bare W(110) following nitrogen adsorption, 4.7 × 10¹⁴ cm⁻² N added, reaction 1/2 N2(g) → N(surface), 0.85 nm² cell | r²SCAN+rVV10 (remark: this method missed its lab check) | integral reaction energy at this coverage, averaged from zero coverage -2.18 eV | mean energy change of the reaction on going from 3.5 nm⁻² to this coverage -1.89 eV
rock-salt CaO with 8 Be for Ca in 16 formula units, one quasi-random cell, stress-free | PBEsol (remark: not checked against measurements; the rock-salt cell is probably only metastable; the rock-salt cell is partly reconstructed) | formation energy from 0.5 CaO (rock salt) + 0.5 BeO (wurtzite) 363.8 meV per formula unit
reaction 3 Mo(C6H6)2(g) + SiHCl3(g) + H2(g) → Mo3Si(s) + 6 C6H6(g) + 3 HCl(g) | optB88-vdW//rev-vdW-DF2 (remark: this method missed its lab check, putting depositions too far uphill) | ZPE-uncorrected reaction energy (electronic energies only) -3.42 eV | reaction free energy at 200 °C with each gas at 1 bar -6.37 eV | reaction free energy at 300 °C with each gas at 1 bar -6.98 eV | reaction free energy at 400 °C with each gas at 1 bar -7.59 eV
the gas-phase abstraction IrH(CO)4 + NH2 → Ir(CO)4 + NH3 | ωB97X-D3(BJ) | length of the first reactant's iridium–hydrogen bond undergoing reaction 1.62 angstrom | MBO(Ir–H) for the reacting bond in the first reactant 0.76 | q(Ir) (Hirshfeld, reactant 1) -0.02 e